compound, space group, system, theory, remark, result
amorphous Al2O3 between Mo(110) electrodes with 6.2 more O per nm², -, O atom (bonded to 4 Al at 1.82 to 2.14 Å; 4.4 Å into the amorphous Al2O3 from the electrode's outer plane) in a stack, r2SCAN ΔSCF, "atoms' shifts narrowly missed their lab check; one small model of the interface; the stack has a lower, rebuilt form; the shift's zero is unsure by a few tenths of an eV", ΔEB(O 1s) relative to the a-Al2O3 average taken 3–5.5 Å from the metal electrode 1.18 eV
amorphous oxide of Ga and Zn in the atomic ratio 2:1, -, "O atom (neighbours Ga at 1.85 Å (which has 4 O), Ga at 1.90 Å (3 O), Ga at 1.90 Å (4 O); 2.47 Å from the defect) at an O vacancy holding one H (charge +1; as H on metal; the missing O was bonded to 3 Ga; nearest metals Ga at 1.8 Å, Ga at 2.0 Å, Ga at 2.3 Å, Ga at 3.3 Å and Zn at 3.4 Å)", LAK ΔSCF on r2SCAN geometries, "not checked against measurements; a learned potential made the glass; without the cell's charged background, about 0.2 eV higher per unit of positive charge", "O 1s chemical shift in binding energy, referenced to the average of all O sites in the defect-free film 1.19 eV"
underdense amorphous InGaZnO4 of density 5.24 g/cm³, -, "O atom (neighbours Ga at 1.82 Å (which has 4 O), Ga at 1.85 Å (4 O), Ga at 2.01 Å (4 O); 2.6 Å from the defect) at interstitial H (charge -1; as H on metal; nearest metals Ga at 1.6 Å, In at 2.7 Å, Ga at 2.7 Å, Ga at 2.9 Å and Zn at 2.9 Å)", HSE06 ΔSCF on r2SCAN geometries, "not checked against measurements; a learned potential made the glass; usually not the lowest form at this charge; without the cell's charged background, about 0.2 eV higher per unit of positive charge", "O 1s chemical shift in binding energy, referenced to the average of all O sites in the defect-free film 0.32 eV"
amorphous oxide of In and Zn in the atomic ratio 1:3, -, "O atom (of a hydroxyl; neighbours Zn at 1.96 Å (which has 4 O), Zn at 2.06 Å (4 O), In at 2.27 Å (6 O); H at 1.007 Å; 1.01 Å from the defect) at interstitial H (charge -1; as a hydroxyl; nearest metals In at 2.3 Å, Zn at 2.4 Å, Zn at 2.6 Å, In at 2.7 Å and Zn at 2.7 Å)", LAK ΔSCF on r2SCAN geometries, "a learned potential made the glass; it may ionize in a larger cell; metals trap two of the electrons, and in HSE06 such forms are almost never as stable as charge +1; without the cell's charged background, about 0.2 eV higher per unit of positive charge", "O 1s chemical shift in binding energy, referenced to the average of all O sites in the defect-free film 1.89 eV"
amorphous SiO2 with 4.1 Si-CH3 groups/nm², -, "O atom (in a molecule with no bond to the surface; bonded to P) of intact adsorbed BuPO3H2, coverage 0.69 × 10¹⁴ cm⁻²", HSE06 ΔSCF on r2SCAN+rVV10 geometries, "not checked against measurements; one small patch, and a learned potential made the glass", core-level O 1s binding-energy shift (relative to O bonded to P in gaseous BuPO3H2) -1.34 eV
O4SiZr, "I4_1/amd, tetragonal", "vacancy–vacancy defect pair (V(O)–V(O)), charge 0, atom: O with 1 Si at 1.64 Å and 2 Zr at 2.14 to 2.21 Å, 2.4 Å from the defect", PBEsol ΔSCF on r2SCAN geometries, such values missed their lab check, O 1s core-level shift (CLS) referenced to the ideal bulk crystal 0.11 eV
amorphous HfO2 on amorphous SiO2, -, O atom (bonded to 2 Si at 1.70 to 1.74 Å and 1 Hf at 2.27 Å; 3.7 Å from the defect's centre; 0.1 Å into the amorphous HfO2 from the interface) at an O vacancy (charge +2; 3.1 Å into the amorphous SiO2 from the interface) in a stack, r2SCAN ΔSCF on HSE06 geometries, atoms' shifts narrowly missed their lab check; one small model of the interface; includes a wider rearrangement of the stack, "O 1s core-electron binding energy shift (ΔCEBE), zeroed at the interior average of the amorphous HfO2 film without the defect 2.65 eV"
Hf0.5Zr0.5O2-on-SiO2 dielectric stack on the (001) surface of silicon, -, "O atom (bonded to 1 Si at 1.63 Å, 1 Hf at 2.17 Å and 1 Zr at 2.21 Å; 0.5 Å into the amorphous SiO2 from the SiO2/Hf0.5Zr0.5O2 interface nearest the channel's upper face) in a stack", HSE06 ΔSCF, atoms' shifts narrowly missed their lab check; one small model of the interface, O 1s CLS (ref. mean BE inside a-SiO2 on the upper channel surface) -0.61 eV
amorphous phase of In-Ga-Zn-O with 2:1:1 cation stoichiometry, -, "O atom (neighbours In at 2.05 Å (which has 5 O), In at 2.15 Å (5 O), Zn at 2.20 Å (4 O), In at 2.23 Å (6 O); 2.61 Å from the defect) at interstitial H (charge -1; as H on metal; nearest metals Zn at 1.7 Å, In at 1.9 Å, In at 2.6 Å, Zn at 2.7 Å and In at 3.0 Å)", HSE06 ΔSCF on r2SCAN geometries, "not checked against measurements; a learned potential made the glass; usually not the lowest form at this charge; without the cell's charged background, about 0.2 eV higher per unit of positive charge", "O 1s chemical shift in binding energy, referenced to the average of all O sites in the defect-free film -0.47 eV"
amorphous In-Ga oxide (In:Ga = 3:1), -, "O atom (of a hydroxyl; neighbours In at 2.23 Å (which has 6 O), In at 2.25 Å (6 O), In at 2.36 Å (6 O); H at 0.989 Å; 0.99 Å from the defect) at interstitial H (charge +1; as a hydroxyl; nearest metals In at 2.6 Å, In at 2.7 Å, In at 2.8 Å, In at 2.9 Å and In at 3.0 Å)", LAK ΔSCF on r2SCAN geometries, "a learned potential made the glass; includes a lasting rearrangement of the glass; without the cell's charged background, about 0.2 eV higher per unit of positive charge", "O 1s chemical shift in binding energy, referenced to the average of all O sites in the defect-free film 1.29 eV"
amorphous phase of In-Ga-Zn-O with 1:4:1 cation stoichiometry, -, "O atom (neighbours Ga at 1.91 Å (which has 5 O), Ga at 1.98 Å (6 O), In at 2.13 Å (5 O); 2.95 Å from the defect) at an O vacancy holding one H (charge -1; as H on metal; the missing O was bonded to 3 Ga; nearest metals Ga at 1.8 Å, Ga at 2.2 Å, Ga at 2.4 Å, Ga at 2.8 Å and Zn at 3.2 Å)", HSE06 ΔSCF on r2SCAN geometries, "not checked against measurements; a learned potential made the glass; it may ionize in a larger cell; metals trap two of the electrons, and in HSE06 such forms are almost never as stable as charge +1; without the cell's charged background, about 0.2 eV higher per unit of positive charge", "O 1s chemical shift in binding energy, referenced to the average of all O sites in the defect-free film -0.42 eV"
amorphous phase of In-Ga-Zn-O with 3:2:1 cation stoichiometry, -, "O atom (neighbours Ga at 1.89 Å (which has 5 O), Ga at 1.92 Å (5 O), In at 2.13 Å (5 O); 2.59 Å from the defect) at an O vacancy holding one H (charge +1; as H on metal; the missing O was bonded to 3 In and 1 Ga; nearest metals Ga at 2.1 Å, In at 2.2 Å, In at 2.3 Å, In at 2.6 Å and Zn at 3.6 Å)", LAK ΔSCF on r2SCAN geometries, "not checked against measurements; a learned potential made the glass; without the cell's charged background, about 0.2 eV higher per unit of positive charge", "O 1s chemical shift in binding energy, referenced to the average of all O sites in the defect-free film -0.17 eV"
amorphous Ga-Zn oxide (Ga:Zn = 1:5), -, "O atom (neighbours Zn at 1.86 Å (which has 4 O), Zn at 1.87 Å (3 O), Zn at 1.95 Å (4 O); 2.81 Å from the defect) at an O vacancy holding two H (charge 0; as two H on metals; the missing O was bonded to 4 Zn; nearest metals Zn at 1.7 Å, Zn at 1.8 Å, Zn at 2.8 Å, Zn at 2.9 Å and Zn at 3.7 Å)", LAK ΔSCF on r2SCAN geometries, not checked against measurements; a learned potential made the glass, "O 1s chemical shift in binding energy, referenced to the average of all O sites in the defect-free film -0.48 eV"
atomistic model 2 of SiO2 on the (110) surface of silicon, -, O atom (bonded to 2 Si at 1.64 Å with an angle of 128°; 3.6 Å from the defect's centre; 3.1 Å into the amorphous SiO2 from the interface) at a Si dangling bond (backed by three O) (charge 0; spin moment 1 μB; 3.5 Å into the amorphous SiO2 from the interface) in a stack, r2SCAN ΔSCF on HSE06 geometries, atoms' shifts narrowly missed their lab check; one small model of the interface; the mean of any spin-split line, O 1s core-level shift relative to the same atom in the defect-free structure 0.01 eV
"O-covered Mo(110) (0.50 ML, threefold sites, 2×1)", -, "O atom (bonded to C) of intact adsorbed tricarbonyl(2,3-dimethylbutadiene)ruthenium, coverage 0.89 × 10¹⁴ cm⁻²", r2SCAN ΔSCF on r2SCAN+rVV10 geometries, "not checked against measurements; at best metastable, as a reacted form is lower", "shift in oxygen 1s binding energy, after addition of the substrate's work function before adsorption, from that of oxygen bonded to carbon in Ru(dmbd)(CO)3 vapour -1.25 eV; initial-state part of the O 1s shift (relative to O bonded to C in gaseous Ru(dmbd)(CO)3, after adding the adsorbate-free surface's work function) 0.72 eV; final-state (screening) part of the O 1s shift (relative to O bonded to C in gaseous Ru(dmbd)(CO)3, after adding the adsorbate-free surface's work function) -1.97 eV"
alpha-OSn, -, "In dopant on a Sn site, charge -1, atom: O with 3 Sn at 2.17 to 2.19 Å and 1 In at 2.39 Å, 2.4 Å from the defect", PBEsol ΔSCF on r2SCAN geometries, such values missed their lab check, O 1s core-level shift (CLS) referenced to the ideal bulk crystal -0.37 eV